{"compound": "tetragonal intermetallic ScZr3Ga2", "space_group": "P-4m2", "method": "GGA-PBEsol", "heat of formation [eV/atom]": -0.42}
{"compound": "trigonal Be2HgZn3Te6 (beryllium mercury zinc telluride)", "space_group": "P3m1", "method": "GGA-PBEsol", "V/N [Å³/atom]": 27.0}
{"compound": "tetragonal intermetallic Cu2GaZn3", "space_group": "P-4m2", "method": "GGA-PBEsol", "heat of formation [eV/atom]": 0.05}
{"compound": "Bi2O2Se", "space_group": "I4/mmm", "system": "-3% biaxial strain in the (110) plane", "method": "r²SCAN", "calculated lowest direct bandgap [eV]": 1.686}